Computed values

According to ωB97M-V//ωB97X-D3(BJ), the gas-phase dissociation MoCl4(NEt2)⁺ → MoCl4⁺ + NEt2 (remark: not checked against measurements; far from the other functionals; the ion is at best metastable) has a dissociation energy (T = 0 K) of 2.29 eV.
At the ωB97M-V//ωB97X-D3(BJ) level, the gas-phase dissociation MoCp(OH)2⁻ → Mo(OH)2⁻ + Cp (remark: not checked against measurements) shows a dissociation energy (T = 0 K) of 3.54 eV.
According to ωB97M-V//ωB97X-D3(BJ), the gas-phase dissociation SnCl(NH2)3⁺ → SnCl(NH2)2⁺ + NH2 (remark: not checked against measurements) has a dissociation energy (T = 0 K) of 1.50 eV.
At the ωB97M-V//ωB97X-D3(BJ) level, the gas-phase dissociation GeHF2⁺ → GeHF + F⁺ (remark: not checked against measurements) shows a dissociation energy (T = 0 K) of 12.23 eV.
At the ωB97M-V//ωB97X-D3(BJ) level, the gas-phase dissociation RuCp(CO)2⁺ → Ru(CO)2 + Cp⁺ (remark: not checked against measurements) shows a dissociation energy (T = 0 K) of 5.70 eV.
According to ωB97M-V//ωB97X-D3(BJ), the gas-phase dissociation dmae⁻ → (CH3)2NCH2CH2 + O⁻ (parent molecule: 2-dimethylaminoethoxyl radical) (remark: not checked against measurements) has a dissociation energy (T = 0 K) of 4.32 eV.
At the ωB97M-V//ωB97X-D3(BJ) level, the gas-phase dissociation WF5(NEt2)⁻ → WF5 + NEt2⁻ (remark: not checked against measurements) shows a dissociation energy (T = 0 K) of 4.99 eV.
According to ωB97M-V//ωB97X-D3(BJ), the gas-phase dissociation Si(nPr)Cl3⁻ → Si(nPr)Cl2⁻ + Cl (remark: not checked against measurements) has a dissociation energy (T = 0 K) of 2.83 eV.
At the ωB97M-V//ωB97X-D3(BJ) level, WHCl⁺ → WCl⁺ + H (gas phase) (remark: not checked against measurements) shows a dissociation energy (T = 0 K) of 2.77 eV.
According to ωB97M-V//ωB97X-D3(BJ), the gas-phase dissociation PH2(NCO)⁻ (in loosely held pieces) → PH(NCO)⁻ + H (remark: not checked against measurements) has a dissociation energy (T = 0 K) of 1.91 eV.
According to ωB97M-V//ωB97X-D3(BJ), CuCl(OH2)⁻(g, loosely bound complex) → CuCl⁻(g) + H2O(g) (remark: not checked against measurements) has a dissociation energy (T = 0 K) of 0.42 eV.
At the ωB97M-V//ωB97X-D3(BJ) level, the gas-phase dissociation InMeI2⁺ → InMeI⁺ + I (remark: not checked against measurements) shows a dissociation energy (T = 0 K) of 0.60 eV.
At the ωB97M-V//ωB97X-D3(BJ) level, the gas-phase dissociation GeFCl2⁺ → GeCl2 + F⁺ (remark: not checked against measurements) shows a dissociation energy (T = 0 K) of 11.66 eV.
According to ωB97M-V//ωB97X-D3(BJ), the gas-phase dissociation RhMeCl⁺ → RhCl⁺ + CH3 (remark: not checked against measurements) has a dissociation energy (T = 0 K) of 2.30 eV.
According to ωB97M-V//ωB97X-D3(BJ), the gas-phase dissociation Zr(SiH3)(OMe)3⁻ → Zr(OMe)3⁻ + SiH3 (remark: not checked against measurements) has a dissociation energy (T = 0 K) of 2.54 eV.
According to ωB97M-V//ωB97X-D3(BJ), the gas-phase dissociation SnCl4(PH3)⁻ → SnCl3(PH3)⁻ (as loosely held pieces) + Cl (remark: not checked against measurements) has a dissociation energy (T = 0 K) of 1.81 eV.